Simulation summary

HISS+SOC gives Ba2HfTiRh2P4 [C222] a D(E) averaged from about 0.2 eV below to about 0.2 eV above E_F of 0.292 states/eV per atom. r²SCAN gives ScTiNbAu [P4mm] an E_f of -0.28 eV/atom.